{"formula": "TlLaSiO₄", "sg": "P2₁2₁2₁", "case": "temperature: 300", "xc": "r²SCAN", "lattice thermal conductivity along the c axis at 300 K (BTE, r2SCAN) [W/mK]": 1.58}
{"formula": "GaAl3Sb4", "sg": "I-42m", "case": "temperature: 300", "xc": "r2SCAN+rVV10", "lattice thermal conductivity along the c axis at 300 K (BTE, r2SCAN) [W/mK]": 39.33}
{"formula": "Bi₃Cu₉Cd₃SnS₁₃", "sg": "R3", "case": "temperature: 300", "xc": "r²SCAN", "lattice thermal conductivity along the c axis at 300 K (BTE, r2SCAN) [W/mK]": 0.83}
{"formula": "GeSiN₂", "sg": "Pna2₁", "case": "temperature: 300", "xc": "r²SCAN", "lattice thermal conductivity along the c axis at 300 K (BTE, r2SCAN) [W/mK]": 63.10}